{"compound": "InGaZnO₄ (amorphous)", "system": "Ga atom (bonded to 5 O; to 4 O without the defect; 2.70 Å from the defect) at interstitial H (charge +1; as a hydroxyl; nearest metals Zn at 2.2 Å, Zn at 2.4 Å, In at 2.5 Å, Ga at 2.7 Å and Ga at 2.8 Å)", "method": "r2SCAN", "remark": "not checked against measurements; a learned potential made the glass; without the cell's charged background, about 0.2 eV higher per unit of positive charge; with the core hole its sign may differ", "Ga 1s BE shift (initial state only) vs. mean Ga BE of the defect-free film [eV]": -0.08, "initial-state ΔBE(Ga 1s) vs. the same atom without the defect [eV]": -0.13}